First-principles data

## AgAl3P2Te2 (P-4m2)
PET-MAD-S 1.6 (machine-learned potential) results
formation energy: -0.54 eV per atom

## InAgSc (No. 38)
r2SCAN meta-GGA results
formation energy: -0.39 eV per atom